Relaxed structures from a DFT study of interstitial Fe in Al8SbAs7 (F-43m)

They can include metastable forms and reference structures, such as a clean host or a free molecule. Learned potentials proposed many of the starting structures, and made any amorphous part.

A periodic cell (Al64As56FeSb8, charge +1, atomic moments summing to 2.9 μB), relaxed in r2SCAN:
129
Lattice="-11.485 0 11.485 0 11.485 11.485 -11.485 11.485 0" pbc="T T T"
As -2.87 2.869 0.003
Sb -5.742 5.74 0.004
As -8.615 8.614 0.003
As -2.873 0.004 2.87
As -5.738 2.873 2.87
As -0.004 2.874 2.87
As -8.612 5.747 2.871
As -2.874 5.737 2.87
As -11.481 8.611 2.87
As -5.749 8.611 2.87
As -8.611 11.481 2.871
Al -4.312 4.311 4.309
Al -7.174 7.173 4.309
Al -10.051 10.051 4.312
Al -12.919 12.919 4.311
As -8.615 2.869 5.749
As -2.873 2.872 5.735
As -5.744 5.741 5.739
As -8.613 8.612 5.735
As -2.87 8.614 5.75
As -11.485 11.485 5.735
As -14.348 8.622 5.762
As -8.624 14.347 5.763
Al -7.173 4.312 7.168
Al -9.988 7.239 7.235
Al -4.314 7.171 7.167
Al -7.24 9.987 7.235
Al -12.906 10.065 7.185
Al -10.065 12.905 7.186
Al -15.731 12.983 7.235
Al -12.984 15.73 7.235
As -5.746 2.879 8.617
As -14.357 5.746 8.617
As -8.605 5.739 8.617
As -2.88 5.746 8.617
As -17.223 8.612 8.617
As -11.49 8.609 8.614
As -5.739 8.604 8.616
As -14.362 11.48 8.615
As -8.608 11.49 8.615
As -11.481 14.362 8.615
As -5.748 14.358 8.617
As -8.611 17.222 8.616
Al -10.072 4.324 10.032
Al -7.251 7.251 10.003
Al -9.998 9.998 9.982
Al -4.325 10.071 10.033
Al -18.645 12.897 10.032
Al -12.971 12.971 9.983
Al -15.719 15.719 10.003
Al -12.898 18.644 10.034
Al -12.917 7.176 10.057
Al -15.794 10.052 10.057
Al -7.176 12.918 10.057
Al -10.052 15.794 10.057
As -8.654 2.831 11.427
As -2.835 8.65 11.429
As -11.486 5.739 11.488
As -14.357 8.612 11.48
As -8.624 8.624 11.492
As -17.23 11.483 11.489
Sb -11.485 11.485 11.489
As -5.741 11.486 11.489
As -14.346 14.346 11.491
As -8.613 14.356 11.48
Sb -17.23 17.225 11.517
As -11.484 17.228 11.49
Al -12.923 4.31 12.918
Al -10.061 7.186 12.906
Al -18.66 10.047 12.918
Al -7.186 10.06 12.907
Al -15.783 12.909 12.906
Al -4.311 12.922 12.918
Al -18.813 15.642 12.942
Al -12.91 15.783 12.907
Al -10.048 18.659 12.918
Al -15.646 18.808 12.945
Al -15.734 7.236 12.978
Al -12.982 9.988 12.975
Al -21.488 12.966 12.988
Al -9.989 12.981 12.976
Al -7.237 15.733 12.98
Al -12.968 21.486 12.988
Fe -17.222 17.231 14.291
As -11.484 8.611 14.357
As -14.359 11.486 14.358
As -8.612 11.482 14.357
As -17.226 14.365 14.35
As -11.487 14.358 14.358
As -20.089 17.229 14.35
As -14.364 17.225 14.353
As -17.229 20.09 14.353
Al -12.986 7.234 15.731
Al -15.735 9.983 15.731
Al -18.739 12.983 15.745
Al -7.235 12.985 15.731
Al -21.471 15.716 15.743
Al -9.984 15.733 15.731
Al -12.981 18.739 15.746
Al -15.715 21.473 15.744
Al -10.064 10.063 15.783
Al -12.906 12.905 15.784
Al -15.76 15.76 15.849
Al -18.694 18.695 15.849
Sb -11.487 5.739 17.219
As -8.637 8.635 17.238
Sb -17.23 11.482 17.219
As -11.485 11.484 17.227
Sb -5.74 11.486 17.219
As -14.334 14.332 17.238
As -17.226 17.228 17.238
Sb -11.482 17.228 17.22
Al -12.917 10.052 18.656
Al -10.053 12.916 18.656
Al -15.747 12.973 18.725
Al -12.974 15.744 18.725
Al -18.672 15.782 18.667
Al -21.482 18.707 18.725
Al -15.781 18.673 18.67
Al -18.71 21.48 18.724
As -11.485 8.612 20.091
As -14.357 11.484 20.091
As -8.614 11.484 20.091
As -11.486 14.355 20.091
Al -12.982 12.981 21.473
Al -15.734 15.734 21.481
Al -18.719 18.718 21.482
Al -21.473 21.471 21.473
Sb -11.485 11.484 22.962

A periodic cell (Al32As28FeSb4, charge +2, atomic moments summing to 3.6 μB), relaxed in r2SCAN with forces of up to 0.14 eV/Å left:
65
Lattice="0 11.485 0 -11.485 0 0 0 0 11.485" pbc="T T T"
Sb -0.03 0.001 0.023
As -8.636 2.856 0.028
As -2.884 2.907 0.049
Sb -5.782 5.721 0.035
As -0.025 5.72 0.04
As -8.629 8.597 0.03
As -2.882 8.599 0.03
As -5.749 11.471 0.036
Fe -3.058 5.607 0.162
Al -4.346 1.418 1.489
Al -9.991 1.451 1.523
Al -1.289 4.205 1.55
Al -10.062 7.174 1.475
Al -1.491 9.992 1.541
Al -7.209 10.054 1.455
Al -7.267 4.194 1.562
Al -4.322 7.354 1.593
As -2.881 5.709 2.843
As -5.768 2.836 2.92
As -8.634 5.727 2.901
As -11.483 8.612 2.893
As -8.632 11.453 2.907
As -2.893 11.473 2.902
As -11.457 2.78 2.978
As -5.828 8.631 2.956
Al -7.272 1.463 4.292
Al -9.989 4.232 4.306
Al -4.344 4.268 4.335
Al -1.495 7.249 4.255
Al -4.266 9.993 4.299
Al -1.47 1.379 4.379
Al -7.22 7.135 4.373
Al -10.068 10.037 4.352
As -8.631 2.849 5.79
As -2.895 2.856 5.768
As -5.749 5.719 5.768
Sb -0.032 5.732 5.752
As -8.639 8.595 5.775
As -2.888 8.596 5.767
Sb -5.78 11.463 5.776
As -0.013 11.456 5.784
Al -10.069 1.403 7.204
Al -4.268 1.457 7.249
Al -1.491 4.216 7.248
Al -7.207 4.302 7.188
Al -4.341 7.173 7.189
Al -1.452 10.039 7.204
Al -10.018 7.217 7.257
Al -7.267 9.974 7.267
As -5.825 2.803 8.612
As -11.482 2.864 8.628
As -8.631 5.725 8.643
As -2.882 5.727 8.641
As -5.743 8.61 8.629
As -0.014 8.607 8.633
As -8.639 11.467 8.646
As -2.887 11.476 8.648
Al -4.316 4.164 9.893
Al -1.493 1.503 9.996
Al -7.256 7.257 9.981
Al -10.017 9.982 10.024
Al -7.219 1.384 10.106
Al -10.064 4.281 10.069
Al -1.424 7.184 10.056
Al -4.341 10.05 10.066

A periodic cell (Al32As28FeSb4, charge +2, atomic moments summing to 3.6 μB), relaxed in r2SCAN with forces of up to 0.13 eV/Å left:
65
Lattice="0 11.485 0 -11.485 0 0 0 0 11.485" pbc="T T T"
Al -4.286 1.438 1.394
Al -7.344 4.14 1.43
Al -1.416 4.295 1.389
Al -10.045 7.197 1.392
Al -4.122 7.356 1.422
Al -7.187 10.063 1.388
Al -10.005 1.475 1.472
Al -1.462 10.019 1.466
Fe -5.725 5.774 2.603
As -8.601 0.002 2.843
As -2.862 0.011 2.836
As -11.477 2.878 2.842
As -2.885 5.735 2.848
As -11.47 8.618 2.837
As -5.728 2.905 2.851
As -8.576 5.757 2.852
As -5.747 8.593 2.851
Al -7.248 1.499 4.24
Al -9.982 4.232 4.241
Al -1.483 7.264 4.232
Al -4.214 9.996 4.232
Al -1.407 1.42 4.279
Al -10.064 10.076 4.279
Al -4.238 4.254 4.361
Al -7.228 7.245 4.369
As -11.476 0.007 5.721
Sb -5.732 0 5.699
As -2.827 2.836 5.744
As -8.609 2.871 5.733
Sb -11.478 5.749 5.701
As -5.734 5.745 5.694
As -2.855 8.624 5.725
As -8.648 8.657 5.745
Al -7.179 4.3 7.148
Al -4.288 7.193 7.141
Al -1.418 10.064 7.148
Al -10.051 1.432 7.153
Al -4.246 1.479 7.215
Al -1.47 4.256 7.214
Al -10 7.234 7.218
Al -7.225 10.012 7.215
As -8.605 0.012 8.582
As -2.857 0.002 8.582
As -11.47 2.877 8.583
As -5.736 2.88 8.586
As -8.6 5.742 8.588
As -2.865 5.758 8.582
As -11.479 8.624 8.581
As -5.723 8.617 8.583
Al -1.476 1.494 9.949
Al -4.197 4.218 9.942
Al -7.261 7.283 9.943
Al -9.989 10.006 9.948
Al -7.156 1.415 10.011
Al -10.067 4.325 10.011
Al -1.397 7.17 10.006
Al -4.312 10.085 10.007
Sb -11.475 0.007 11.442
As -8.655 2.827 11.4
Sb -5.74 5.74 11.445
As -2.81 8.671 11.389
As -5.732 0.008 11.468
As -2.85 2.867 11.461
As -11.474 5.75 11.468
As -8.615 8.63 11.459

A periodic cell (Al32As28FeSb4, atomic moments summing to 2.2 μB), relaxed in r2SCAN with forces of up to 0.13 eV/Å left:
65
Lattice="0 11.485 0 -11.485 0 0 0 0 11.485" pbc="T T T"
Sb -0.032 0.064 0.009
As -0.028 5.71 0.006
Sb -5.766 5.791 0.002
Al -4.288 1.494 1.434
Al -10.061 7.162 1.401
Al -7.154 10.061 1.4
Al -9.908 1.517 1.481
Al -7.241 4.262 1.478
Al -1.485 4.255 1.465
Al -4.237 7.259 1.485
Al -1.489 9.935 1.466
Fe -1.77 1.723 1.723
As -8.608 5.769 2.85
As -11.459 8.606 2.848
As -8.585 11.47 2.847
As -11.356 2.899 2.874
As -5.741 2.899 2.85
As -2.877 5.75 2.855
As -5.747 8.625 2.856
As -2.882 11.379 2.859
Al -7.242 1.521 4.216
Al -1.507 7.258 4.217
Al -1.456 1.494 4.256
Al -9.971 4.329 4.285
Al -4.313 4.327 4.291
Al -7.177 7.19 4.296
Al -4.307 9.99 4.285
Al -10.055 10.069 4.285
Sb -5.763 0.049 5.743
As -0.012 0.026 5.69
As -8.608 2.896 5.725
As -2.871 2.897 5.716
As -5.748 5.761 5.725
Sb -0.024 5.791 5.746
As -8.616 8.635 5.719
As -2.878 8.624 5.726
Al -10.052 1.441 7.125
Al -1.423 10.062 7.131
Al -4.235 1.521 7.221
Al -7.179 4.331 7.157
Al -1.5 4.261 7.218
Al -4.32 7.191 7.154
Al -9.99 7.268 7.233
Al -7.244 10.009 7.222
As -8.622 0.029 8.596
As -11.456 2.889 8.563
As -5.746 2.895 8.585
As -8.622 5.754 8.6
As -2.873 5.769 8.583
As -5.741 8.636 8.595
As -0.01 8.642 8.611
As -2.869 11.47 8.565
Al -1.503 1.518 9.888
Al -4.308 4.331 9.947
Al -7.152 1.442 10.026
Al -10.063 4.321 10.04
Al -1.424 7.16 10.038
Al -7.255 7.268 9.968
Al -10.005 10.032 9.98
Al -4.308 10.071 10.034
As -2.898 2.901 11.329
As -8.585 2.891 11.434
As -2.869 8.606 11.435
As -5.717 0.029 11.473
As -8.635 8.643 11.47

A periodic cell (Al32As28FeSb4, charge +2, net moment 4 μB), relaxed in HSE06:
65
Lattice="0 11.485 0 -11.485 0 0 0 0 11.485" pbc="T T T"
As -8.612 2.891 0.002
As -8.575 8.616 0
As -5.708 11.475 0
Al -4.289 1.436 1.415
Al -1.403 4.322 1.415
Al -10.034 7.181 1.414
Al -7.148 10.057 1.425
Al -9.969 1.49 1.489
Al -7.203 4.252 1.475
Al -4.214 7.229 1.464
Al -1.453 9.984 1.464
As -2.818 0.028 2.829
As -8.56 5.77 2.839
As -5.722 8.606 2.843
As -11.469 2.865 2.851
As -5.696 2.889 2.854
As -2.839 5.744 2.851
As -11.449 8.618 2.854
As -8.591 11.476 2.865
Al -4.115 9.915 4.129
Al -7.202 1.506 4.176
Al -10.006 4.317 4.152
Al -1.451 7.228 4.226
Al -1.405 1.436 4.3
Al -4.276 4.328 4.287
Al -7.145 7.185 4.301
Al -10.036 10.051 4.295
As -8.636 2.893 5.743
As -2.846 2.888 5.708
Sb -11.448 5.741 5.735
As -5.704 5.757 5.716
As -8.597 8.616 5.713
As -2.829 8.605 5.736
Sb -5.648 11.406 5.661
As -11.475 11.475 5.719
Fe -7.114 1.496 7.115
Al -10.139 1.437 7.175
Al -4.17 1.508 7.217
Al -1.466 4.251 7.214
Al -7.154 4.419 7.172
Al -9.969 7.246 7.221
Al -4.289 7.186 7.158
Al -7.21 9.938 7.217
Al -1.412 10.057 7.162
As -8.601 0.01 8.612
As -11.476 2.892 8.622
As -8.608 5.76 8.62
As -2.826 5.771 8.572
As -11.47 8.618 8.589
As -5.704 8.618 8.606
As -2.854 11.477 8.602
As -5.731 2.891 8.652
Al -1.477 1.49 9.98
Al -4.141 4.315 10.015
Al -7.209 7.246 9.981
Al -1.402 7.183 10.045
Al -10.005 9.947 10.021
Al -4.284 10.051 10.046
Al -7.161 1.441 10.148
Al -10.04 4.322 10.052
Sb -11.456 0.015 11.468
As -2.838 2.866 11.481
Sb -5.722 5.741 11.459
As -11.461 5.753 11.472
As -2.844 8.618 11.46

A periodic cell (Al32As28FeSb4, charge +1, net moment 3 μB), relaxed in HSE06:
65
Lattice="0 11.485 0 -11.485 0 0 0 0 11.485" pbc="T T T"
Sb -11.475 0.006 0.002
As -5.729 0.012 0.018
As -2.85 2.876 0.019
Sb -5.736 5.745 0.035
As -11.469 5.753 0.018
As -8.606 8.631 0.019
Al -4.291 1.445 1.439
Al -7.319 4.163 1.443
Al -1.416 4.309 1.435
Al -10.036 7.191 1.439
Al -7.172 10.065 1.436
Al -9.999 1.482 1.514
Al -4.155 7.326 1.46
Al -1.47 10.011 1.51
Fe -5.716 5.765 2.828
As -8.596 0.007 2.884
As -2.863 0.014 2.881
As -11.474 2.886 2.884
As -5.732 2.902 2.877
As -8.579 5.749 2.878
As -2.864 5.75 2.878
As -11.467 8.618 2.881
As -5.731 8.618 2.878
Al -1.409 1.428 4.314
Al -7.234 1.51 4.271
Al -9.971 4.247 4.271
Al -1.484 7.257 4.271
Al -4.224 9.997 4.271
Al -10.054 10.072 4.314
Al -4.247 4.278 4.385
Al -7.203 7.234 4.385
Sb -5.731 0.009 5.743
Sb -11.473 5.75 5.743
As -11.472 0.009 5.753
As -2.835 2.847 5.771
As -8.605 2.876 5.77
As -5.73 5.751 5.76
As -8.634 8.646 5.771
As -2.854 8.627 5.767
Al -10.047 1.434 7.19
Al -7.174 4.308 7.194
Al -4.288 7.193 7.19
Al -1.415 10.066 7.188
Al -4.25 1.492 7.256
Al -1.477 4.263 7.25
Al -9.99 7.231 7.256
Al -7.218 10.004 7.25
As -8.602 0.008 8.618
As -2.857 0.007 8.621
As -11.473 2.88 8.618
As -5.733 2.889 8.632
As -8.592 5.749 8.632
As -2.865 5.755 8.628
As -11.474 8.624 8.621
As -5.727 8.617 8.628
Al -7.154 1.42 10.047
Al -1.48 1.5 9.999
Al -4.225 4.249 10.018
Al -10.061 4.327 10.047
Al -1.402 7.171 10.049
Al -7.232 7.256 10.018
Al -9.981 10.001 9.999
Al -4.31 10.079 10.049
As -8.654 2.827 11.437
As -2.818 8.663 11.44

A periodic cell (Al32As28FeSb4, net moment 2 μB), relaxed in HSE06:
65
Lattice="0 11.485 0 -11.485 0 0 0 0 11.485" pbc="T T T"
As -5.739 0 0.001
As -2.862 2.868 -0.001
As -11.481 5.742 0.001
As -8.614 8.62 0
Al -4.306 1.438 1.425
Al -1.434 4.307 1.428
Al -10.045 7.176 1.426
Al -7.175 10.049 1.428
Al -9.996 1.486 1.496
Al -7.247 4.235 1.475
Al -4.238 7.243 1.483
Al -1.49 9.991 1.495
As -2.87 0.007 2.867
As -5.727 2.876 2.867
As -0.003 2.872 2.869
Fe -5.715 5.742 2.874
As -2.868 5.735 2.869
As -8.606 5.754 2.868
As -11.475 8.611 2.868
As -5.746 8.615 2.869
As -8.61 11.479 2.869
Al -7.237 1.501 4.244
Al -9.983 4.245 4.245
Al -1.497 7.239 4.246
Al -4.243 9.987 4.246
Al -1.428 1.426 4.304
Al -4.284 4.287 4.341
Al -7.192 7.195 4.337
Al -10.055 10.053 4.305
As -11.481 0 5.739
Sb -5.742 0 5.729
As -8.611 2.872 5.745
Sb -11.483 5.741 5.73
As -5.734 5.747 5.744
As -8.625 8.623 5.749
As -2.864 8.618 5.746
As -2.858 2.855 5.751
Al -10.051 1.431 7.172
Al -4.256 1.483 7.238
Al -7.173 4.31 7.167
Al -1.486 4.254 7.236
Al -9.998 7.226 7.238
Al -4.304 7.178 7.168
Al -7.228 9.995 7.235
Al -1.428 10.054 7.173
As -8.609 0.008 8.611
As -11.473 2.872 8.611
As -5.746 2.873 8.611
As -8.609 5.736 8.612
As -2.87 5.748 8.61
As -5.735 8.612 8.611
As -0.005 8.612 8.613
As -2.869 11.476 8.613
Al -1.488 1.49 9.986
Al -4.24 4.241 9.992
Al -7.242 7.242 9.993
Al -9.992 9.994 9.986
Al -7.169 1.429 10.053
Al -10.052 4.313 10.053
Al -1.431 7.168 10.053
Al -4.314 10.051 10.053
As -8.62 2.861 11.474
Sb -5.738 5.743 11.467
As -2.864 8.617 11.474
Sb 0.001 11.482 11.481

A periodic cell (Al32As28FeSb4, charge +4), relaxed in HSE06 with forces of up to 0.16 eV/Å left:
65
Lattice="0 11.485 0 -11.485 0 0 0 0 11.485" pbc="T T T"
Sb -5.751 5.735 0.035
As -8.616 8.607 0.047
Sb -0.037 11.412 0.02
As -2.892 2.847 0.105
Fe -1.359 1.541 1.359
Al -10.085 7.178 1.446
Al -7.175 10.064 1.441
Al -4.469 1.425 1.479
Al -9.904 1.547 1.529
Al -7.267 4.243 1.505
Al -1.457 4.469 1.454
Al -4.262 7.251 1.508
Al -1.551 9.879 1.55
As -2.817 0.13 2.82
As -0.114 2.849 2.898
As -5.779 2.903 2.903
As -8.612 5.777 2.852
As -2.918 5.756 2.914
As -11.48 8.607 2.901
As -5.759 8.625 2.868
As -8.642 11.459 2.884
Al -7.249 1.492 4.248
Al -9.881 4.323 4.319
Al -4.345 4.318 4.341
Al -7.175 7.187 4.33
Al -1.511 7.251 4.259
Al -4.268 9.944 4.27
Al -10.078 10.052 4.336
Al -1.481 1.425 4.474
Sb -5.728 0.007 5.722
Sb -0.043 5.733 5.747
As -8.619 8.628 5.731
As -8.613 2.835 5.769
As -2.91 2.903 5.777
As -5.755 5.756 5.752
As -2.872 8.621 5.759
As 0 11.478 5.774
Al -10.075 1.428 7.189
Al -4.254 1.493 7.248
Al -7.174 4.328 7.173
Al -9.957 7.243 7.23
Al -4.334 7.184 7.175
Al -7.221 9.983 7.22
Al -1.444 10.062 7.173
Al -1.51 4.241 7.266
As -8.597 0.032 8.594
As -5.772 2.836 8.614
As -11.463 2.894 8.628
As -8.613 5.737 8.611
As -2.855 5.777 8.61
As -5.734 8.627 8.616
As -0.05 8.605 8.613
As -2.89 11.458 8.634
Al -1.533 1.548 9.893
Al -4.319 4.323 9.881
Al -9.859 9.883 9.857
Al -7.231 7.243 9.958
Al -7.193 1.428 10.074
Al -10.057 4.34 10.053
Al -1.449 7.177 10.083
Al -4.339 10.052 10.074
As -8.635 2.893 11.462
As -11.482 5.759 11.479
As -2.905 8.609 11.477
As -5.774 11.48 11.483

A periodic cell (Al32As28FeSb4, charge -2, net moment 2 μB), relaxed in HSE06 with forces of up to 0.10 eV/Å left:
65
Lattice="0 11.485 0 -11.485 0 0 0 0 11.485" pbc="T T T"
As -5.783 0.035 0.041
As -8.657 2.906 0.04
As -2.866 2.88 0.031
As -0.016 5.794 0.016
As -2.886 8.668 0.048
As -8.639 8.684 0.177
Al -10.104 1.443 1.43
Al -1.42 10.122 1.421
Al -4.325 1.461 1.463
Al -7.251 4.262 1.507
Al -1.45 4.341 1.45
Al -10.085 7.217 1.495
Al -4.264 7.258 1.498
Al -7.206 10.108 1.525
As -2.871 0.027 2.871
As -8.672 0.056 2.904
As -5.76 2.887 2.905
As -0.03 2.88 2.867
As -8.63 5.748 2.878
As -2.891 5.766 2.892
As -5.747 8.633 2.885
As -0.046 8.668 2.887
Al -9.999 4.241 4.246
Al -4.249 10.003 4.25
Al -7.255 1.485 4.28
Al -1.462 1.461 4.326
Al -4.334 4.334 4.335
Al -7.198 7.19 4.291
Al -1.497 7.258 4.264
Al -10.095 10.084 4.336
As -8.653 8.61 5.647
As -8.636 2.864 5.746
Sb -11.483 5.743 5.746
As -2.884 8.632 5.746
As -0.041 0.035 5.784
As -2.905 2.887 5.76
As -5.77 5.765 5.771
Sb -5.77 11.444 5.771
Al -10.097 1.487 7.22
Al -7.183 4.256 7.184
Al -4.29 7.19 7.199
Al -1.526 10.108 7.207
Al -4.279 1.486 7.256
Al -1.507 4.261 7.251
Al -10.141 7.344 7.293
Al -7.333 10.06 7.335
Fe -7.906 7.837 7.906
As -5.746 2.864 8.637
As -8.585 5.669 8.584
As -2.878 5.748 8.63
As -0.177 8.684 8.641
As -8.679 0.14 8.68
As -2.904 0.057 8.673
As -0.039 2.906 8.658
As -5.644 8.611 8.653
Al -9.331 9.294 9.332
Al -4.245 4.241 9.999
Al -1.43 1.443 10.105
Al -7.22 1.488 10.097
Al -10.063 4.348 10.064
Al -1.496 7.217 10.085
Al -7.291 7.345 10.14
Al -4.334 10.084 10.096
Sb -11.28 11.314 11.28
Sb -5.745 5.743 11.483

A periodic cell (Al32As28FeSb4, charge -4), relaxed in HSE06 with forces of up to 0.12 eV/Å left:
65
Lattice="0 11.485 0 -11.485 0 0 0 0 11.485" pbc="T T T"
As -5.794 0.028 0.043
As -8.664 2.91 0.045
As -2.868 2.877 0.03
As -0.015 5.795 0.015
As -2.891 8.666 0.043
As -8.636 8.668 0.152
Al -10.09 1.44 1.447
Al -1.425 10.111 1.425
Al -4.331 1.46 1.465
Al -7.249 4.27 1.501
Al -1.453 4.33 1.454
Al -10.074 7.229 1.496
Al -4.259 7.261 1.507
Al -7.226 10.079 1.53
As -8.684 0.028 2.92
As -2.873 0.028 2.874
As -5.757 2.884 2.892
As -0.029 2.877 2.869
As -8.619 5.76 2.884
As -2.891 5.751 2.892
As -5.75 8.622 2.893
As -0.043 8.666 2.89
Al -9.985 4.237 4.234
Al -4.247 9.992 4.248
Al -7.27 1.493 4.263
Al -1.464 1.46 4.332
Al -4.335 4.305 4.336
Al -7.214 7.208 4.332
Al -1.506 7.261 4.258
Al -10.082 10.033 4.385
As -8.634 2.874 5.744
Sb -11.458 5.762 5.744
As -8.605 8.64 5.683
As -2.891 8.621 5.75
As -0.043 0.028 5.795
As -2.891 2.884 5.757
As -5.77 5.751 5.772
Sb -5.762 11.467 5.763
Al -10.096 1.505 7.228
Al -7.209 4.274 7.21
Al -1.5 4.269 7.25
Al -4.328 7.208 7.215
Al -1.53 10.078 7.227
Al -4.262 1.493 7.271
Al -10.066 7.316 7.32
Al -7.333 10.085 7.332
Fe -7.928 7.938 7.925
As -5.743 2.873 8.635
As -8.597 5.674 8.598
As -2.882 5.759 8.619
As -5.683 8.639 8.604
As -0.153 8.668 8.637
As -2.92 0.027 8.685
As -8.684 0.167 8.685
As -0.045 2.91 8.664
Al -9.261 9.259 9.261
Al -4.232 4.237 9.986
Al -10.045 4.36 10.045
Al -1.447 1.44 10.09
Al -7.228 1.505 10.097
Al -1.496 7.229 10.075
Al -7.319 7.316 10.065
Al -4.385 10.033 10.081
Sb -11.288 11.328 11.288
Sb -5.743 5.762 11.458

A periodic cell (Al32As28FeSb4, charge -3, net moment 1 μB), relaxed in HSE06:
65
Lattice="0 11.485 0 -11.485 0 0 0 0 11.485" pbc="T T T"
As -5.792 0.028 0.043
As -2.87 2.877 0.032
As -0.017 5.792 0.017
As -2.88 8.669 0.05
As -8.663 2.901 0.054
As -8.63 8.669 0.167
Al -10.1 1.432 1.441
Al -1.42 10.12 1.422
Al -4.334 1.457 1.462
Al -7.247 4.274 1.492
Al -1.451 4.339 1.451
Al -10.081 7.225 1.49
Al -4.259 7.256 1.49
Al -7.217 10.093 1.527
As -8.684 0.035 2.918
As -2.873 0.029 2.873
As -5.766 2.892 2.9
As -0.031 2.877 2.87
As -8.626 5.751 2.874
As -2.896 5.759 2.896
As -5.738 8.628 2.88
As -0.049 8.669 2.883
Al -9.997 4.244 4.242
Al -7.261 1.481 4.273
Al -1.461 1.457 4.334
Al -4.345 4.332 4.345
Al -7.204 7.203 4.293
Al -1.49 7.255 4.26
Al -4.252 10.002 4.253
Al -10.092 10.045 4.366
As -8.636 2.866 5.742
Sb -11.455 5.764 5.75
As -8.606 8.64 5.655
As -2.88 8.628 5.739
As -0.043 0.027 5.792
As -2.899 2.892 5.766
As -5.778 5.768 5.778
Sb -5.769 11.455 5.771
Al -10.103 1.499 7.223
Al -7.204 4.265 7.202
Al -1.492 4.275 7.247
Al -4.294 7.205 7.205
Al -1.528 10.093 7.218
Al -4.273 1.482 7.262
Al -10.07 7.315 7.325
Al -7.339 10.081 7.338
Fe -7.905 7.902 7.915
As -5.743 2.867 8.636
As -8.611 5.64 8.607
As -2.874 5.752 8.626
As -5.654 8.644 8.608
As -0.164 8.67 8.629
As -2.918 0.036 8.685
As -8.686 0.17 8.686
As -0.054 2.902 8.665
Al -9.299 9.291 9.302
Al -4.242 4.245 9.996
Al -1.441 1.433 10.101
Al -7.223 1.498 10.102
Al -10.06 4.343 10.061
Al -1.489 7.226 10.08
Al -7.326 7.313 10.074
Al -4.365 10.046 10.093
Sb -11.281 11.317 11.281
Sb -5.748 5.763 11.457

A periodic cell (Al32As28FeSb4, charge -1, net moment 1 μB), relaxed in HSE06 with forces of up to 0.14 eV/Å left:
65
Lattice="0 11.485 0 -11.485 0 0 0 0 11.485" pbc="T T T"
As -5.765 0 0.009
Sb -0.049 0.032 0.035
As -2.91 2.913 0.046
As -0.009 5.77 0.004
As -8.669 8.671 0.04
Al -4.328 1.4 1.447
Al -9.996 1.504 1.511
Al -7.34 4.28 1.492
Al -1.405 4.327 1.451
Al -10.112 7.223 1.458
Al -4.261 7.255 1.548
Al -1.525 9.98 1.514
Al -7.206 10.086 1.467
Fe -4.982 4.918 2.213
As -8.719 5.754 2.844
As -8.65 0.01 2.911
As -2.883 0.003 2.893
As -5.777 2.811 2.858
As -0.006 2.878 2.892
As -2.769 5.768 2.919
As -5.751 8.68 2.87
As -0.004 8.673 2.919
Al -6.438 6.395 3.569
Al -1.431 1.426 4.318
Al -7.294 1.519 4.287
Al -10.029 4.283 4.281
Al -1.498 7.314 4.308
Al -4.287 10.02 4.284
Al -4.287 4.363 4.444
Al -10.009 10.022 4.43
As -8.507 8.531 5.637
Sb -5.789 0.025 5.773
As -0.009 0.021 5.767
As -8.646 2.916 5.785
As -2.846 2.856 5.757
Sb 0.001 5.806 5.783
As -2.906 8.662 5.797
As -5.724 5.75 5.859
Al -10.089 1.461 7.208
Al -4.271 1.506 7.244
Al -7.203 4.347 7.221
Al -1.5 4.285 7.235
Al -4.343 7.224 7.232
Al -9.946 7.365 7.192
Al -7.355 9.974 7.188
Al -1.448 10.097 7.215
As -8.638 0.032 8.622
As -5.765 2.882 8.625
As -0.025 2.912 8.638
As -8.652 5.795 8.624
As -2.878 5.776 8.621
As -0.021 8.64 8.626
As -5.789 8.679 8.621
As -2.902 0.026 8.652
Al -1.525 1.535 10.021
Al -4.264 4.271 9.978
Al -7.311 7.327 9.994
Al -10.04 10.045 10.006
Al -7.187 1.432 10.056
Al -10.059 4.343 10.061
Al -1.437 7.193 10.056
Al -4.337 10.052 10.076
Sb -5.804 5.78 11.404
As -8.636 2.862 11.455
As -2.889 8.594 11.482

A periodic cell (Al32As28FeSb4, charge -1, net moment 3 μB), relaxed in HSE06 with forces of up to 0.13 eV/Å left:
65
Lattice="0 11.485 0 -11.485 0 0 0 0 11.485" pbc="T T T"
As -5.761 0.001 0
Sb -0.039 0.031 0.034
As -2.9 2.898 0.036
As -2.896 8.604 0.007
As -8.669 8.671 0.046
Al -4.31 1.375 1.435
Al -1.385 4.312 1.439
Al -9.992 1.505 1.51
Al -7.316 4.286 1.506
Al -10.111 7.206 1.46
Al -1.512 9.981 1.512
Al -7.206 10.102 1.467
Al -4.321 7.296 1.553
Fe -4.942 4.901 2.157
As -8.706 5.762 2.849
As -8.662 0.006 2.91
As -5.749 2.75 2.873
As -11.483 2.874 2.887
As -2.759 5.745 2.889
As -5.781 8.716 2.898
As -0.004 8.662 2.914
As -2.867 11.483 2.89
Al -6.418 6.411 3.582
Al -1.44 1.442 4.316
Al -7.305 1.494 4.305
Al -10.023 4.287 4.269
Al -1.497 7.308 4.307
Al -4.283 10.032 4.283
Al -10.024 10.027 4.431
Al -4.353 4.387 4.474
As -8.525 8.543 5.648
Sb -5.786 0.017 5.784
As -0.023 0.033 5.761
As -8.641 2.926 5.786
As -2.865 2.874 5.758
Sb -0.004 5.797 5.772
As -2.911 8.656 5.796
As -5.749 5.786 5.898
Al -10.085 1.457 7.201
Al -4.268 1.503 7.247
Al -1.496 4.282 7.239
Al -7.199 4.351 7.237
Al -9.966 7.364 7.187
Al -7.357 9.975 7.196
Al -1.445 10.093 7.209
Al -4.338 7.22 7.258
As -8.639 0.035 8.627
As -2.898 0.019 8.645
As -5.76 2.875 8.627
As -0.016 2.907 8.636
As -8.668 5.798 8.615
As -2.864 5.773 8.63
As -0.03 8.635 8.633
As -5.787 8.682 8.626
Al -1.517 1.522 10.011
Al -4.255 4.261 9.97
Al -7.33 7.338 9.975
Al -10.039 10.038 10.005
Al -7.184 1.433 10.056
Al -10.058 4.343 10.058
Al -1.44 7.19 10.071
Al -4.338 10.057 10.074
Sb -5.797 5.793 11.353
As -8.623 2.873 11.462
As -0.004 5.763 11.484
